1. alpha-Ge, (110) face, d$_{slab}$ = 6.0 Å, hydrogen termination: rSCAN (remark: doubtful: it includes the strain energy of another functional's geometry) surface energy referenced to the bulk and molecular H$_{2}$ 0.331 J/m^2
2. SnGe (F-43m), (110) surface, 4.4 Å film, hydrogen-capped: MACE-MPA-0 (machine-learned potential) surface energy referenced to the bulk and molecular H$_{2}$ 0.350 J/m^2